When the (110) surface plane of Co2GaGe (space group Fm-3m) (8.1 Å thick film) is calculated with HSE06 (remark: doubtful: it includes the strain energy of another functional's geometry), the surface energy is 1.08 J/m2.

We ran HSE06 on Sc6CuTe2 (space group P-62m) and found that its density of states within about 0.4 eV of the Fermi level is 0.716 states/eV per atom, its shear modulus (Hill average) is 49.74 GPa, its Young's modulus (Hill average) is 122.5 GPa, its elastic constant C11 is 140.5 GPa, its elastic constant C12 is 52.80 GPa and its elastic constant C13 is 44.77 GPa.

When Mn6Si3Ge (space group R3m) is calculated with r²SCAN, the density is 5.723 g/cm³, the mean distance to the nearest neighbour is 2.464 Å, the lattice constant a is 5.094 Å, the lattice constant c is 18.85 Å, the mean distance from Ge to its 6 nearest neighbours is 2.479 Å and the mean distance from Si to its 6 nearest neighbours is 2.518 Å.

We ran SevenNet-l3i5 (machine-learned potential) on the (110) surface plane of Fe3Co2Ni3 (space group P4mm) (5.2 Å thick film) and found that its surface energy is 2.19 J/m2.

When Ag at the Zn position in Rh2ZnSn4 (space group R-3m) (sublattice concentration 1/4) is calculated with PBEsol, the density of states within about 0.4 eV of the Fermi level is 0.421 states/eV per atom.

When the (11-20) surface of LaFe (space group R-3m) (7.9 Å film) is calculated with HSE06, the density of states within about 0.2 eV of the Fermi level is 0.677 states/eV per atom and the spin polarisation near the Fermi level is -35.89 %.

When La4Sc (space group I4/mmm) is calculated with PET-OMat-S (machine-learned potential), the lowest optical phonon at the zone centre (negative if imaginary) is 47.82 cm⁻¹.

When the (100) surface of Pd2Au3Sn2 (space group C2/m) (13.8 Å film) is calculated with LDA, the work function is 4.80 eV.

We ran MACE-MPA-0 (machine-learned potential) on FePd4 (space group I4/m) and found that its bulk modulus is 167 GPa.

We ran LDA on YSc2Hf3C6 (space group C2/m) and found that its density of states within about 0.4 eV of the Fermi level is 0.475 states/eV per atom.

When a neutral As-on-Al antisite defect (site 8 of 8) in Al8PAs5Sb2 (space group Cm) (48 atoms per supercell) is calculated with PBE0, the computed widest gap near the Fermi level is 1.324 eV and the computed gap between filled and empty levels is 1.324 eV.

When ZrHgS2 (space group R-3m) is calculated with PBEsol (remark: doubtful: it relaxed to a cell whose proportions differ from the given one's by over 8%), the energy of formation is -1.15 eV/atom.

When TiCoSn (space group P63/mmc) is calculated with LDA (remark: doubtful: it includes the strain energy of another functional's geometry), the energy of formation is -0.29 eV/atom.

When a neutral Zn-on-Cu antisite defect (site 3 of 4) in Cu9ZnGa2 (space group P4/mmm) (48-atom supercell, elemental reference states) is calculated with r²SCAN+D3(BJ)-ATM+SOC (remark: doubtful: it includes the strain energy of another functional's geometry), the defect formation energy is 0.09 eV.

We ran PBEsol on the (110) surface plane of ScZrRuIr (space group F-43m) (4.5 Å thick film) and found that its density of states within about 0.2 eV of the Fermi level is 0.467 states/eV per atom.

We ran HSE06 on In2AlPAs2 (space group I-4m2) and found that its lattice constant a is 4.160 Å, its lattice constant c is 17.70 Å, its density is 4.743 g/cm³, its mean distance to the nearest neighbour is 2.516 Å and its shortest distance between two atoms is 2.479 Å.

We ran HISS on the (100) surface plane of MoNi8 (space group I4/mmm) (11.2 Å thick film) (remark: doubtful: the cells may be in different spin or electronic states, so their differences needn't come from the stated change) and found that its density of states within about 0.2 eV of the Fermi level is 0.492 states/eV per atom.

We ran HSE03 on a nanosheet of TaMoS2Te2 (space group Pm) (1-layer) (remark: doubtful) and found that its work function is 4.97 eV.

We ran r²SCAN on the (100) surface plane of V5Ga3 (space group I-4m2) (7.3 Å thick film) and found that its surface energy is 2.35 J/m2.

When Sn at the Sb position in Rb3Na2AuSb2 (space group R-3m) (sublattice concentration 1/8) is calculated with HSE06, the computed widest gap near the Fermi level is 0.467 eV, the net spin moment of the cell is 1 μB and the largest spin moment on one atom is 0.247 μB.

When Sn at the In position in Cu5In (space group P-62m) (sublattice concentration 1/6) is calculated with HSE06, the density of states within about 0.4 eV of the Fermi level is 0.246 states/eV per atom.

We ran LDA on a sheet of TiP2S6 (space group R3) (1 layer) and found that its hole mass (harmonic mean over directions) is 1.007 m_e.

We ran EAM (force field) on the (110) surface plane of Ti5WCo4 (space group P4/mmm) (4.3 Å thick film) and found that its surface energy is 1.75 J/m2.

When the (11-20) surface plane of Y2SnC (space group R-3m) (7.2 Å thick film) is calculated with SOGGA (remark: doubtful: it includes the strain energy of another functional's geometry), the surface energy is 1.31 J/m2.

When Zr5S8 (space group R-3m) is calculated with SG4, the density of states within about 0.4 eV of the Fermi level is 0.379 states/eV per atom.

When RhNi2Al3 (space group P4/mmm) is calculated with TM (remark: doubtful: it includes the strain energy of another functional's geometry), the energy of formation is -0.78 eV/atom.

When a neutral Nb-on-Pt antisite defect in Nb6PtGe (space group Pm-3) (32 atoms per supercell) is calculated with r²SCAN, the mean outward shift of the defect site's first shell of neighbours is 0.009 Å and the largest shift of a host atom is 0.020 Å.

When In at the Sn position in Au2Zn3Sn2 (space group P63/mmc) (sublattice concentration 1/12) is calculated with r²SCAN+SOC, the substitution energy is -0.54 eV.

We ran PBEsol on Ba6Mg6In4GaGe (space group P-62m) and found that its volume is 31.0 Å³/atom.

When the (100) surface of VRu4Ge3 (space group I4/mmm) (4.2 Å film) is calculated with PBEsol, the work function is 4.90 eV.

We ran r²SCAN+rVV10+SOC on Sc7Hf2 (space group P-31m) and found that its density of states within about 0.4 eV of the Fermi level is 1.487 states/eV per atom.

We ran PBEsol on a neutral Bi-on-As antisite in Pd5BiAs (space group P4/mmm) (28-atom cell, from the pure elements) and found that its defect formation energy is 1.55 eV.